First-principles data

compound; symmetry; case; functional; remark; result; experiment
HfZrTiSe6; -; nanosheet, in-plane ε_xx = ε_yy = -0.75%; DFT-PBEsol; -; workfunction 5.2 eV; -
NiAs-type manganese selenide; -; uniaxial [1-100] strain of +1%, laterally clamped; DFT-PBEsol; -; net spin moment 0.0 μ_B/atom; -
RbLaAl2As2; Pm, No. 6; -; PET-OMAD-S (machine-learned potential); -; "modulus of rigidity (Hill average) 14.57 GPa; Young's modulus (Voigt–Reuss–Hill average) 36.72 GPa; Poisson's ratio (Voigt–Reuss–Hill average) 0.261; longitudinal wave velocity of the polycrystalline aggregate 3.475 km/s; polycrystalline transverse sound velocity 1.978 km/s; Debye temperature (elastic) 206.5 K"; -
InHgO; P4/mmm; -; DFT-PBE; -; density of states within about 0.2 eV of the Fermi energy 0.401 states/eV per atom; -
ordered AlSe0.5S0.5; R3m, No. 160; -; PBE+D3; -; bulk modulus B_0 33 GPa; -
CsTlI2; P4/mmm; -; HSE06@PBE; -; calculated minimum direct energy gap 3.651 eV; -
Ca4CI4; I4/mmm, No. 139; -; DFT (r2SCAN); doubtful: it includes the strain energy of another functional's geometry; formation energy per atom -1.2 eV per atom; -
ordered Ge1.5Si1.5N4; C2, No. 5; under uniaxial strain of -1.2% in the [001] direction; GLLB-SC; doubtful; harmonic average of the effective mass of holes over crystal directions 1.325 mₑ; -
TaW3Ag; Cm, No. 8; at a pressure of 2.5 GPa; DFT-PBEsol; -; atomic volume 16 Å³/atom; -
ordered LiTa0.5Nb0.5O3; I4mm, No. 107; under biaxial strain of +1.5% in the (001) plane; PET-OMat-S+D3(BJ) (machine-learned potential); -; "ΔE vs. the undeformed cell 4.390 meV/atom; average of the two in-plane principal stresses (tension taken as positive) 3.593 GPa"; -
yttrium oxide (Y2O3); P-3m1, No. 164; lattice parameters set to La2O3 values; DFT-PBEsol; -; calculated minimum direct energy gap 3.471 eV; unstrained Y2O3 (Ia-3): band gap = 5.6 eV (approximate value)
ordered Mg0.375Zn0.625O; Cm, No. 8; under uniaxial strain of -1% in the [100] direction; PBE0@PBE; -; calculated minimum direct energy gap 4.104 eV; -